First-principles data

compound  symmetry  case  functional  remark  result
tetragonal ZrTiGe  P4/nmm  -  PBEsol+DMFT  -  largest persistent d-electron local moment in the paramagnet 0.229 μ_B; maximum instantaneous local moment of a d shell 1.646 μ_B; mass enhancement m*/m 1.155
tetragonal Nb2S  P4/nmm  under uniaxial strain of +1% in the [110] direction  PBEsol+DMFT  -  largest persistent d-electron local moment in the paramagnet 0.124 μ_B; maximum instantaneous local moment of a d shell 1.710 μ_B; mass enhancement m*/m 1.109
orthorhombic Hg2Mn2MgTe5  Imm2  in the MgCd2Hg2Te5 lattice  PBEsol+DMFT  -  largest persistent d-electron local moment in the paramagnet 4.841 μ_B; maximum instantaneous local moment of a d shell 4.858 μ_B
Ni2Al  I4/mmm  -  PBEsol+DMFT  -  largest persistent d-electron local moment in the paramagnet 0.091 μ_B; maximum instantaneous local moment of a d shell 0.972 μ_B; mass enhancement m*/m 1.407
A15 PtCr3  Pm-3n  -  PBEsol+DMFT  -  largest persistent d-electron local moment in the paramagnet 0.615 μ_B; maximum instantaneous local moment of a d shell 2.142 μ_B; mass enhancement m*/m 1.632
MoBr6  R-3  at 8 GPa  PBEsol+DMFT  -  largest persistent d-electron local moment in the paramagnet 0.095 μ_B; maximum instantaneous local moment of a d shell 1.779 μ_B; mass enhancement m*/m 1.083
1T-PdSe2  -  under uniaxial strain of +2% in the [0001] direction  PBEsol+DMFT  -  largest persistent d-electron local moment in the paramagnet 0.032 μ_B; maximum instantaneous local moment of a d shell 0.966 μ_B; mass enhancement m*/m 1.036
C15 LaNi2  Fd-3m  -  PBEsol+DMFT  -  largest persistent d-electron local moment in the paramagnet 0.048 μ_B; maximum instantaneous local moment of a d shell 1.026 μ_B; mass enhancement m*/m 1.311
monoclinic ZnRuSr2O6  C2/m  -  PBEsol+DMFT  -  largest persistent d-electron local moment in the paramagnet 1.408 μ_B; maximum instantaneous local moment of a d shell 2.093 μ_B
Cr8N  Fm-3m  -  PBEsol+DMFT  -  largest persistent d-electron local moment in the paramagnet 0.855 μ_B; maximum instantaneous local moment of a d shell 2.291 μ_B; mass enhancement m*/m 1.642
L12 Pt3Fe  -  (001) in-plane biaxial strain of -0.8%  PBEsol+DMFT  not the ground state  largest persistent d-electron local moment in the paramagnet 2.893 μ_B; maximum instantaneous local moment of a d shell 3.034 μ_B
Fe3Ag3O4  R-3m  on the lattice of Ag3Au3O4  PBEsol+DMFT  -  largest persistent d-electron local moment in the paramagnet 3.691 μ_B; maximum instantaneous local moment of a d shell 3.737 μ_B
orthorhombic NiSbSe  Pmn2_1  in the CuSbSe lattice  PBEsol+DMFT  -  largest persistent d-electron local moment in the paramagnet 0.163 μ_B; maximum instantaneous local moment of a d shell 1.034 μ_B; mass enhancement m*/m 1.358
Ti4O  Pm-3m  on the lattice of Zr4O  PBEsol+DMFT  -  largest persistent d-electron local moment in the paramagnet 0.460 μ_B; maximum instantaneous local moment of a d shell 1.771 μ_B; mass enhancement m*/m 1.458
hcp Rh  -  at a pressure of 8 GPa  PBEsol+DMFT  -  largest persistent d-electron local moment in the paramagnet 0.163 μ_B; maximum instantaneous local moment of a d shell 1.326 μ_B; mass enhancement m*/m 1.238
tetragonal AlWTaTi  P4mm  -  PBEsol+DMFT  -  largest persistent d-electron local moment in the paramagnet 0.077 μ_B; maximum instantaneous local moment of a d shell 1.605 μ_B; mass enhancement m*/m 1.041
monoclinic NiIr3Co  Cm  -  PBEsol+DMFT  -  largest persistent d-electron local moment in the paramagnet 0.542 μ_B; maximum instantaneous local moment of a d shell 1.574 μ_B; mass enhancement m*/m 1.429
TaV2MoO6  R3  at 7.5 GPa  PBEsol+DMFT  -  largest persistent d-electron local moment in the paramagnet 2.644 μ_B; maximum instantaneous local moment of a d shell 2.813 μ_B
monoclinic CuNa5O4  C2/m  -  PBEsol+DMFT  -  largest persistent d-electron local moment in the paramagnet 0.019 μ_B; maximum instantaneous local moment of a d shell 0.809 μ_B
tetragonal Al2InFe3  P4/mmm  -  PBEsol+DMFT  -  largest persistent d-electron local moment in the paramagnet 1.471 μ_B; maximum instantaneous local moment of a d shell 2.108 μ_B; mass enhancement m*/m 2.927
MnP-type CoAs  -  -  PBEsol+DMFT  -  largest persistent d-electron local moment in the paramagnet 0.149 μ_B; maximum instantaneous local moment of a d shell 1.371 μ_B; mass enhancement m*/m 1.341
monoclinic RuLu2LiO6  P2_1/c  -  PBEsol+DMFT  -  largest persistent d-electron local moment in the paramagnet 2.317 μ_B; maximum instantaneous local moment of a d shell 2.638 μ_B
antiperovskite Co3ZnN  -  -  PBEsol+DMFT  -  largest persistent d-electron local moment in the paramagnet 0.622 μ_B; maximum instantaneous local moment of a d shell 1.512 μ_B; mass enhancement m*/m 2.365
tetragonal AlTiY  P4/nmm  -  PBEsol+DMFT  -  largest persistent d-electron local moment in the paramagnet 0.388 μ_B; maximum instantaneous local moment of a d shell 1.691 μ_B; mass enhancement m*/m 1.208